Calculated properties

| formula | space group | functional | energy of mixing from Ga3Al2Sb5 and Ga3Al2Bi5 in the C2 structure [meV/atom] |
|---|---|---|---|
| Al₂Bi₃Ga₃Sb₂ | C2 | DFT-LDA | 4.888 |